Computed values

| crystal | symmetry | system | functional | remark | result |
|---|---|---|---|---|---|
| BaCaZnSe3 | P1 | P1 order with 67% unlike pairs | MACE-MPA-0 (machine-learned potential) | - | G_VRH 13.73 GPa; Young's modulus (Voigt–Reuss–Hill average) 35.23 GPa; highest zone-center phonon frequency of the computed cell 222.7 cm⁻¹; ΔE vs. Cmcm order 89.82 meV atom⁻¹; Voigt-Reuss-Hill Poisson ratio ν_VRH 0.282; polycrystalline longitudinal sound velocity 3.168 km/s |
| tetragonal CuTi2Sb3 | P-4m2, #115 | - | PET-OMAD-S (machine-learned potential) | - | G_VRH 47.94 GPa; Young's modulus (Voigt–Reuss–Hill average) 123.9 GPa; elastic stiffness constant C11 140.2 GPa; elastic stiffness constant C12 86.75 GPa; elastic stiffness constant C13 68.46 GPa; elastic stiffness constant C33 165.3 GPa |
| rhombohedral Ga5PAs4 | R-3m, #166 | - | PET-OMAD-S (machine-learned potential) | - | G_VRH 27.44 GPa; Young's modulus (Voigt–Reuss–Hill average) 73.77 GPa; elastic stiffness constant C11 115.6 GPa; elastic stiffness constant C12 53.23 GPa; elastic stiffness constant C13 68.89 GPa; elastic stiffness constant C33 95.93 GPa |
| HfTi2Cr2N5 | R3m | R3m order with 30% unlike pairs | MACE-MPA-0 (machine-learned potential) | not the ground state | G_VRH 115.5 GPa; Young's modulus (Voigt–Reuss–Hill average) 297.5 GPa; highest zone-center phonon frequency of the computed cell 540.1 cm⁻¹; ΔE vs. R-3m order 3.823 meV atom⁻¹; Voigt-Reuss-Hill Poisson ratio ν_VRH 0.288; polycrystalline longitudinal sound velocity 7.074 km/s |
| triclinic Na2CuAsO4 | P1, #1 | - | MACE-MPA-0 (machine-learned potential) | doubtful | G_VRH 19.38 GPa; Young's modulus (Voigt–Reuss–Hill average) 52.79 GPa; Voigt-Reuss-Hill Poisson ratio ν_VRH 0.362; polycrystalline longitudinal sound velocity 4.958 km/s; aggregate shear-wave velocity VS 2.307 km/s; θD from the mean sound velocity 319.7 K |
| Ag9Cu3Sn4 | Pm | - | SevenNet-0 (machine-learned potential) | - | G_VRH 11.53 GPa; Young's modulus (Voigt–Reuss–Hill average) 33.02 GPa; Voigt-Reuss-Hill Poisson ratio ν_VRH 0.432; polycrystalline longitudinal sound velocity 3.207 km/s; aggregate shear-wave velocity VS 1.113 km/s; θD from the mean sound velocity 143.1 K |
| orthorhombic Co4AgCu | Amm2, #38 | - | PET-OMat-S (machine-learned potential) | - | G_VRH 53.60 GPa; Young's modulus (Voigt–Reuss–Hill average) 144.3 GPa; Voigt-Reuss-Hill Poisson ratio ν_VRH 0.346; polycrystalline longitudinal sound velocity 4.964 km/s; aggregate shear-wave velocity VS 2.410 km/s; θD from the mean sound velocity 350.1 K |
| rhombohedral Al2PAs | R3m, #160 | - | PET-OMAD-S (machine-learned potential) | - | G_VRH 38.60 GPa; Young's modulus (Voigt–Reuss–Hill average) 99.00 GPa; Voigt-Reuss-Hill Poisson ratio ν_VRH 0.282; Vickers hardness (empirical model) 5.829 GPa; polycrystalline longitudinal sound velocity 6.441 km/s; aggregate shear-wave velocity VS 3.547 km/s |
| tetragonal LaEuMn2O6 | P4/mmm, #123 | - | PET-OMat-S (machine-learned potential) | - | G_VRH 85.21 GPa; Young's modulus (Voigt–Reuss–Hill average) 216.9 GPa; elastic stiffness constant C11 266.4 GPa; elastic stiffness constant C12 106.1 GPa; elastic stiffness constant C13 105.9 GPa; elastic stiffness constant C33 262.6 GPa |
| Cr6FePd5 | Immm | - | PET-OMat-S (machine-learned potential) | - | G_VRH 75.44 GPa; Young's modulus (Voigt–Reuss–Hill average) 194.3 GPa; Voigt-Reuss-Hill Poisson ratio ν_VRH 0.287; polycrystalline longitudinal sound velocity 5.341 km/s; aggregate shear-wave velocity VS 2.917 km/s; θD from the mean sound velocity 401.4 K |
| CoGe4 | P3121 | on the lattice of RuGe4 | SevenNet-0 (machine-learned potential) | - | G_VRH 17.40 GPa; Young's modulus (Voigt–Reuss–Hill average) 46.83 GPa; elastic stiffness constant C11 73.65 GPa; elastic stiffness constant C12 44.03 GPa; elastic stiffness constant C13 35.89 GPa; elastic stiffness constant C33 76.76 GPa |
| ZrGa6 | Fm-3m | - | PET-MAD-S 1.6 (machine-learned potential) | - | G_VRH 45.08 GPa; Young's modulus (Voigt–Reuss–Hill average) 112.2 GPa; elastic stiffness constant C11 131.7 GPa; elastic stiffness constant C12 43.59 GPa; elastic stiffness constant C44 45.77 GPa; Voigt-Reuss-Hill Poisson ratio ν_VRH 0.244 |
| AgPd2Zn | Fm-3m | started as Fm-3m | PET-MAD-S 1.6 (machine-learned potential) | - | G_VRH 25.13 GPa; Young's modulus (Voigt–Reuss–Hill average) 70.81 GPa; elastic stiffness constant C11 138.2 GPa; elastic stiffness constant C12 125.4 GPa; elastic stiffness constant C44 56.63 GPa; Voigt-Reuss-Hill Poisson ratio ν_VRH 0.409 |
| monoclinic Cd6SSeTe4 | Cm, #8 | - | GGA-PBEsol | - | G_VRH 10.14 GPa; Young's modulus (Voigt–Reuss–Hill average) 26.95 GPa; Voigt-Reuss-Hill Poisson ratio ν_VRH 0.329; polycrystalline longitudinal sound velocity 2.658 km/s; aggregate shear-wave velocity VS 1.342 km/s |
| tetragonal Sc2Rh4CdAl | P4/mmm, #123 | same cell size and shape as Sc2Rh4TlAl | MACE-MPA-0 (machine-learned potential) | - | G_VRH 61.56 GPa; Young's modulus (Voigt–Reuss–Hill average) 161.1 GPa; elastic stiffness constant C11 234.4 GPa; elastic stiffness constant C12 81.85 GPa; elastic stiffness constant C13 118.3 GPa; elastic stiffness constant C33 164.9 GPa |
| monoclinic Se2F | C2/m, #12 | - | SevenNet-l3i5+D3(BJ) (machine-learned potential) | - | G_VRH 8.03 GPa; Young's modulus (Voigt–Reuss–Hill average) 22.26 GPa; Voigt-Reuss-Hill Poisson ratio ν_VRH 0.387 |